Simulation summary

| Crystal | Space group | Case | Functional | Remark | Change in relaxed work of separation per Mn atom (bulk-to-surface segregation energy, negative if embrittling) [eV] | Relative change in relaxed cleavage energy compared with the pristine crystal [%] | Relaxed work of separation W$_{sep}$ (both surfaces combined) [J m⁻²] |
|---|---|---|---|---|---|---|---|
| MoSi2 | I4/mmm | cleavage through a sheet of Mn on Mo sites in the (001) plane, C11b structure, 2.44 Mn per nm² or 1 per 4 primitive cells of the plane, neutral cell, cut between atomic planes 1.33 Å apart, with Si outermost on both sides | r²SCAN+rVV10 on r²SCAN geometries | not checked against measurements | -0.62 | -4.5 | 5.23 |